Simulation summary

Within r2SCAN, Hf2V2C3 (No. 12) is found to have a formation energy per atom of -0.84 eV/atom.
Within r²SCAN+rVV10, spinel Na2MoO4 is found to have a formation energy per atom of -2.26 eV/atom. In the lab, it shows a formation enthalpy of -1466 kJ/mol (298 K).
Hf3Te4 (No. 12) was studied in r²SCAN+rVV10, where its formation energy per atom equals -0.87 eV/atom.
SrCa(O2)2 (C2) was studied in r2SCAN, where its formation energy per atom equals -2.11 eV/atom.